DFT results

Q: What does r2SCAN + T-matrix and Boltzmann transport give for Ge on Te's site in ZnTe (F-43m) (charge -2, no free-carrier scattering) (remark: this method missed its lab check on dopants that give free carriers; the defect's scattering is probably a little low; the change in the bonds probably reaches beyond the atoms calculated)?
A: The defect density threshold for 10% suppression of κ<sub>ph</sub> at T = 300 K is 5.1e+19 cm⁻³ and the defect density threshold for 50% suppression of κ<sub>ph</sub> at T = 300 K is 6.9e+20 cm⁻³.

Q: What does PBEsol (partly with r2SCAN force constants) + T-matrix and Boltzmann transport give for Ca<sub>C</sub> in 3C-carborundum (charge +2, Ca relaxed off the site, no free-carrier scattering) (remark: the same calculation in r2SCAN missed its lab check on dopants that give free carriers; the defect's scattering is probably a little low; may not be converged in the phonon mesh; from a small supercell, whose images affect the defect strongly)?
A: The defect density threshold for 10% suppression of κ<sub>ph</sub> at T = 300 K is 1.9e+18 cm⁻³ and the defect density threshold for 50% suppression of κ<sub>ph</sub> at T = 300 K is 3.6e+19 cm⁻³.

Q: What does PBEsol (partly with r2SCAN force constants) + T-matrix and Boltzmann transport give for Nb on Ge's site in diamond-cubic Ge (Fd-3m) (charge +1, Nb relaxed off the site, like an interstitial beside a vacancy, no free-carrier scattering) (remark: the same calculation in r2SCAN missed its lab check on dopants that give free carriers; rough, as its electronic state depends on the k-points; the host's gap nearly or wholly closes in this functional; rough, as an atom is too loosely held to be harmonic; the force constants are rough; sensitive to a small gap between the defect's levels)?
A: The defect density threshold for 10% suppression of κ<sub>ph</sub> at T = 300 K is 2.4e+18 cm⁻³ and the defect density threshold for 50% suppression of κ<sub>ph</sub> at T = 300 K is 4.4e+19 cm⁻³.

Task: estimate the r2SCAN + T-matrix and Boltzmann transport result for Ru<sub>Al</sub> in zinc-blende aluminum monophosphide (charge +1, no free-carrier scattering) (remark: this method missed its lab check on dopants that give free carriers; the defect's scattering is probably a little low).
Answer: defect density threshold for 10% suppression of κ<sub>ph</sub> at T = 300 K 6e+18 cm⁻³ and defect density threshold for 50% suppression of κ<sub>ph</sub> at T = 300 K 8.4e+19 cm⁻³

Q: What does r2SCAN + T-matrix and Boltzmann transport give for Ag<sub>Al</sub> in wurtzite aluminium nitride (P6<sub>3</sub>mc, #186) (charge +1, 3 unpaired electrons, no free-carrier scattering, averaged over directions) (remark: this method missed its lab check on dopants that give free carriers; the defect's scattering is probably a little low; leaves out scattering by the defect's spin or reorientation)?
A: The defect density threshold for 10% suppression of κ<sub>ph</sub> at T = 300 K is 2.1e+18 cm⁻³ and the defect density threshold for 50% suppression of κ<sub>ph</sub> at T = 300 K is 4.4e+19 cm⁻³.

Q: What does r2SCAN + T-matrix and Boltzmann transport give for W<sub>In</sub> in ZB indium monophosphide (neutral, 1 unpaired electron) (remark: this method missed its lab check; leaves out scattering by the defect's spin or reorientation; sensitive to a small gap between the defect's levels)?
A: The defect density threshold for 10% suppression of κ<sub>ph</sub> at T = 300 K is 6e+18 cm⁻³ and the defect density threshold for 50% suppression of κ<sub>ph</sub> at T = 300 K is 9.3e+19 cm⁻³.

Q: What does HSE06 (partly with r2SCAN force constants) + T-matrix and Boltzmann transport give for Sr on Si's site in β-Si3N4 (P63/m) (charge -2, Sr relaxed off the site, like an interstitial beside a vacancy, no free-carrier scattering, averaged over directions) (remark: the same calculation in r2SCAN missed its lab check on dopants that give free carriers; the defect's scattering is probably a little low; this method makes the pure crystal's conductivity far too high; a defect's relative effect may be much too large)?
A: The defect density threshold for 10% suppression of κ<sub>ph</sub> at T = 300 K is 2.2e+18 cm⁻³ and the defect density threshold for 50% suppression of κ<sub>ph</sub> at T = 300 K is 3.2e+19 cm⁻³.

Task: estimate the r2SCAN + T-matrix and Boltzmann transport result for Cr<sub>Sn</sub> in rutile tin(IV) oxide (P4<sub>2</sub>/mnm, #136) (neutral, 2 unpaired electrons, averaged over directions) (remark: this method missed its lab check; leaves out scattering by the defect's spin or reorientation).
Answer: defect density threshold for 10% suppression of κ<sub>ph</sub> at T = 300 K 5.1e+19 cm⁻³ and defect density threshold for 50% suppression of κ<sub>ph</sub> at T = 300 K 7.4e+20 cm⁻³